DFT results

Compound & Space group & Functional & Bulk elastic modulus [GPa] \\
\hline
NiCu$_{8}$Sn$_{3}$ & Cmcm, no. 63 & r²SCAN & 129 \\
Cs$_{2}$Ni$_{5}$Mn$_{2}$Al$_{2}$O$_{14}$ & P$\bar{1}$, no. 2 & r2SCAN+U+rVV10 & 78 \\
Y$_{2}$Bi$_{4}$S$_{9}$ & C2/m, no. 12 & r2SCAN+rVV10 & 34 \\
GaGe$_{2}$As & Pmn2$_{1}$, no. 31 & r²SCAN & 70 \\